Calculated properties

Crystal  Space group  System  Functional  Result
Al4CuRh  I422  manganese dopant on a rhodium site, substitution level 1/4  GGA-PBE  DOS near E_F (about ±0.4 eV) 0.461 states/eV per atom; spin polarization ratio near the Fermi energy -4.61 %; net spin magnetisation per cell 2.064 Bohr magnetons; maximum local spin moment 1.978 Bohr magnetons
BeGePAs  R3m  sulfur dopant on an arsenic site, x_S = 25%  PBE+D3  DOS near E_F (about ±0.4 eV) 0.147 states/eV per atom
MoSiC2  P3m1  Al substituting for Si (site 2 of 2), 1 in 8  r²SCAN  DOS near E_F (about ±0.4 eV) 0.400 states/eV per atom
SnGe5Si2  Cm  indium dopant on a germanium site (site 2 of 3), x_In = 20%  RPBE  DOS near E_F (about ±0.4 eV) 0.323 states/eV per atom